Computed values

a 4-layer stack of BN in Ab Bc Cb Bc stacking, sites lettered from the bottom, anions in capitals / r²SCAN+rVV10 / separation of the closest atomic planes of layers 1 and 2 (numbered bottom to top): 3.278 Å / separation of the closest atomic planes of layers 2 and 3 (numbered bottom to top): 3.276 Å / separation of the closest atomic planes of layers 3 and 4 (numbered bottom to top): 3.286 Å